{"compound": "YBS3", "space_group": "P21/c", "system": "electrons", "method": "HSE06 + SOC", "Seebeck coefficient (1e+18 cm⁻³ doping, 900 K) [μV K⁻¹]": -723, "Seebeck coefficient (1e+19 cm⁻³ doping, 900 K) [μV K⁻¹]": -525, "Seebeck coefficient (1e+20 cm⁻³ doping, 900 K) [μV K⁻¹]": -328, "Seebeck coefficient (1e+21 cm⁻³ doping, 900 K) [μV K⁻¹]": -142}
{"compound": "ClHoO", "space_group": "P4/nmm, #129", "system": "positive charge carriers (holes)", "method": "r²SCAN + SOC", "Seebeck coefficient (1e+18 cm⁻³ doping, 900 K) [μV K⁻¹]": 846, "Seebeck coefficient (1e+19 cm⁻³ doping, 900 K) [μV K⁻¹]": 648, "Seebeck coefficient (1e+20 cm⁻³ doping, 900 K) [μV K⁻¹]": 451, "Seebeck coefficient (1e+21 cm⁻³ doping, 900 K) [μV K⁻¹]": 261}
{"compound": "MoO3", "space_group": "Pna21, #33", "system": "CB electrons", "method": "r²SCAN + SOC", "Seebeck coefficient (1e+18 cm⁻³ doping, 900 K) [μV K⁻¹]": -735, "Seebeck coefficient (1e+19 cm⁻³ doping, 900 K) [μV K⁻¹]": -537, "Seebeck coefficient (1e+20 cm⁻³ doping, 900 K) [μV K⁻¹]": -340, "Seebeck coefficient (1e+21 cm⁻³ doping, 900 K) [μV K⁻¹]": -151}
{"compound": "AsPO4", "space_group": "Pnma", "system": "electrons", "method": "HSE06 + SOC", "Seebeck coefficient (1e+18 cm⁻³ doping, 900 K) [μV K⁻¹]": -760, "Seebeck coefficient (1e+19 cm⁻³ doping, 900 K) [μV K⁻¹]": -562, "Seebeck coefficient (1e+20 cm⁻³ doping, 900 K) [μV K⁻¹]": -364, "Seebeck coefficient (1e+21 cm⁻³ doping, 900 K) [μV K⁻¹]": -170}
{"compound": "vaterite-type YBO3", "space_group": "C2/c", "system": "electrons", "method": "r²SCAN + SOC", "Seebeck coefficient (1e+18 cm⁻³ doping, 900 K) [μV K⁻¹]": -784, "Seebeck coefficient (1e+19 cm⁻³ doping, 900 K) [μV K⁻¹]": -585, "Seebeck coefficient (1e+20 cm⁻³ doping, 900 K) [μV K⁻¹]": -388, "Seebeck coefficient (1e+21 cm⁻³ doping, 900 K) [μV K⁻¹]": -196}
{"compound": "AlCuSe4Sn", "space_group": "I-4, #82", "system": "positive charge carriers (holes)", "method": "r²SCAN + SOC", "remark": "The undoped crystal's own electrons and holes change the coefficient by 10 μV/K or more up to 10¹⁸ per cm³ at 900 K, and the second set's often at heavier doping and lower temperature too. Those values hang on the gap, and on giving electrons and holes the same relaxation time. r2SCAN usually makes a gap too narrow. HSE06 gives these bands a gap of 1.52 eV", "Seebeck coefficient (1e+18 cm⁻³ doping, 900 K) [μV K⁻¹]": 308, "Seebeck coefficient (1e+19 cm⁻³ doping, 900 K) [μV K⁻¹]": 566, "Seebeck coefficient (1e+20 cm⁻³ doping, 900 K) [μV K⁻¹]": 379, "Seebeck coefficient (1e+21 cm⁻³ doping, 900 K) [μV K⁻¹]": 196}
{"compound": "MoN3Y", "space_group": "P21/m, #11", "system": "positive charge carriers (holes)", "method": "HSE06 + SOC", "Seebeck coefficient (1e+18 cm⁻³ doping, 900 K) [μV K⁻¹]": 768, "Seebeck coefficient (1e+19 cm⁻³ doping, 900 K) [μV K⁻¹]": 569, "Seebeck coefficient (1e+20 cm⁻³ doping, 900 K) [μV K⁻¹]": 372, "Seebeck coefficient (1e+21 cm⁻³ doping, 900 K) [μV K⁻¹]": 182}
{"compound": "Ag2GeHgTe4", "space_group": "I-4, #82", "system": "positive charge carriers (holes)", "method": "r²SCAN + SOC", "remark": "The undoped crystal's own electrons and holes change the coefficient by 10 μV/K or more up to 10¹⁹ per cm³ at 300 K, up to 10¹⁹ at 600 K and up to 10²⁰ at 900 K, and the second set's often at heavier doping and lower temperature too. Those values, of which some even have their sign reversed, hang on the gap, and on giving electrons and holes the same relaxation time. r2SCAN usually makes a gap too narrow. HSE06 gives these bands a gap of 0.33 eV", "Seebeck coefficient (1e+18 cm⁻³ doping, 900 K) [μV K⁻¹]": -43, "Seebeck coefficient (1e+19 cm⁻³ doping, 900 K) [μV K⁻¹]": 9, "Seebeck coefficient (1e+20 cm⁻³ doping, 900 K) [μV K⁻¹]": 189, "Seebeck coefficient (1e+21 cm⁻³ doping, 900 K) [μV K⁻¹]": 92}
{"compound": "FTl", "space_group": "Pbcm, #57", "system": "positive charge carriers (holes)", "method": "r²SCAN + SOC", "Seebeck coefficient (1e+18 cm⁻³ doping, 900 K) [μV K⁻¹]": 868, "Seebeck coefficient (1e+19 cm⁻³ doping, 900 K) [μV K⁻¹]": 669, "Seebeck coefficient (1e+20 cm⁻³ doping, 900 K) [μV K⁻¹]": 471, "Seebeck coefficient (1e+21 cm⁻³ doping, 900 K) [μV K⁻¹]": 273}
{"compound": "Ca6ZrS8", "space_group": "Fm-3m", "system": "holes", "method": "r²SCAN + SOC", "Seebeck coefficient (1e+18 cm⁻³ doping, 900 K) [μV K⁻¹]": 748, "Seebeck coefficient (1e+19 cm⁻³ doping, 900 K) [μV K⁻¹]": 549, "Seebeck coefficient (1e+20 cm⁻³ doping, 900 K) [μV K⁻¹]": 353, "Seebeck coefficient (1e+21 cm⁻³ doping, 900 K) [μV K⁻¹]": 168}
{"compound": "F2LaS2Y", "space_group": "P4mm, #99", "system": "CB electrons", "method": "HSE06 + SOC", "Seebeck coefficient (1e+18 cm⁻³ doping, 900 K) [μV K⁻¹]": -537, "Seebeck coefficient (1e+19 cm⁻³ doping, 900 K) [μV K⁻¹]": -340, "Seebeck coefficient (1e+20 cm⁻³ doping, 900 K) [μV K⁻¹]": -157}
{"compound": "B4WY", "space_group": "Pbam, #55", "system": "positive charge carriers (holes)", "method": "HSE06 + SOC", "Seebeck coefficient (1e+18 cm⁻³ doping, 900 K) [μV K⁻¹]": -39, "Seebeck coefficient (1e+19 cm⁻³ doping, 900 K) [μV K⁻¹]": 55, "Seebeck coefficient (1e+20 cm⁻³ doping, 900 K) [μV K⁻¹]": 245, "Seebeck coefficient (1e+21 cm⁻³ doping, 900 K) [μV K⁻¹]": 111}
{"compound": "1T-S2Ti", "space_group": "P-3m1, #164", "system": "CB electrons", "method": "HSE06 + SOC", "Seebeck coefficient (1e+18 cm⁻³ doping, 900 K) [μV K⁻¹]": 72, "Seebeck coefficient (1e+19 cm⁻³ doping, 900 K) [μV K⁻¹]": -263, "Seebeck coefficient (1e+20 cm⁻³ doping, 900 K) [μV K⁻¹]": -344, "Seebeck coefficient (1e+21 cm⁻³ doping, 900 K) [μV K⁻¹]": -171}
{"compound": "BiInO4", "space_group": "P2/c, #13", "system": "positive charge carriers (holes)", "method": "r²SCAN + SOC", "remark": "The undoped crystal's own electrons and holes change the coefficient by 10 μV/K or more up to 10¹⁹ per cm³ at 300 K, up to 10²⁰ at 600 K and up to 10²¹ at 900 K, and the second set's often at heavier doping and lower temperature too. Those values, of which some even have their sign reversed, hang on the gap, and on giving electrons and holes the same relaxation time. r2SCAN usually makes a gap too narrow. HSE06 gives these bands a gap of 1.16 eV", "Seebeck coefficient (1e+18 cm⁻³ doping, 900 K) [μV K⁻¹]": -130, "Seebeck coefficient (1e+19 cm⁻³ doping, 900 K) [μV K⁻¹]": -131, "Seebeck coefficient (1e+20 cm⁻³ doping, 900 K) [μV K⁻¹]": -49, "Seebeck coefficient (1e+21 cm⁻³ doping, 900 K) [μV K⁻¹]": 266}
{"compound": "chalcopyrite As2MgSi", "system": "CB electrons", "method": "HSE06 + SOC", "Seebeck coefficient (1e+18 cm⁻³ doping, 900 K) [μV K⁻¹]": -537, "Seebeck coefficient (1e+19 cm⁻³ doping, 900 K) [μV K⁻¹]": -344, "Seebeck coefficient (1e+20 cm⁻³ doping, 900 K) [μV K⁻¹]": -186}
{"compound": "B2BeNa2O5", "space_group": "C2/c, #15", "system": "positive charge carriers (holes)", "method": "r²SCAN + SOC", "remark": "The holes are so heavy that they may hop rather than move in bands, which the calculation assumes", "Seebeck coefficient (1e+18 cm⁻³ doping, 900 K) [μV K⁻¹]": 883, "Seebeck coefficient (1e+19 cm⁻³ doping, 900 K) [μV K⁻¹]": 685, "Seebeck coefficient (1e+20 cm⁻³ doping, 900 K) [μV K⁻¹]": 486, "Seebeck coefficient (1e+21 cm⁻³ doping, 900 K) [μV K⁻¹]": 288}